Computed values

crystal; system; method; remark; result
Si(111):H (one H per top Si atom) after exchange of 5.2 H per nm² for Cl; one impact of a neutral 25 eV Ar atom, incident along the normal, aimed at a point 0.1 Å from the highest Si atom, on a line that passes 0.10 Å from H 1.5 Å above the top and 0.10 Å from Si at the top, slab at 0 K; r2SCAN molecular dynamics; "not checked against measurements; one trajectory, not a mean"; "final kinetic energy of the scattered Ar atom 2.17 eV; energy ratio E1/E0 of the scattered Ar projectile 8.7 %; kinetic energy of the H ejected from the front 4.68 eV; exit angle of the H ejected from the front (from the normal) 38 degrees; exit angle of the scattered Ar from the surface normal 6 °; angular deflection of the scattered argon from its initial direction 174 °"
α-quartz SiO2(0001) with 9.7 geminal silanols per nm², after 9.7 exchanges per nm² of OH for Cl; one impact of a neutral 50 eV Ar atom, incident along the normal, aimed at a point 0.1 Å from the highest Si atom, on a line that passes 1.31 Å from Cl 1.5 Å above the top and 0.10 Å from Si at the top, slab at 0 K; r2SCAN molecular dynamics; "not checked against measurements; one trajectory, not a mean"; "final kinetic energy of the scattered Ar atom 1.45 eV; energy ratio E1/E0 of the scattered Ar projectile 2.9 %; exit angle of the scattered Ar from the surface normal 18 °; angular deflection of the scattered argon from its initial direction 162 °; kinetic energy of the Cl2 ejected from the front 3.40 eV; exit angle of the Cl2 ejected from the front (from the normal) 12 degrees"